Simulation summary

DFT-HSE06 run on O vacancy with 2 added H atoms near the amorphous Al₂O₃/bixbyite In₂O₃(001) interface, 1.9 Å into the amorphous Al2O3 from interface 1 (remark: one site in one model; shallow levels aren't counted; the passivant doesn't stay bonded at the defect; includes a wider rearrangement of the stack) finished: stable charge state across the band gap of bixbyite In₂O₃ = 4 e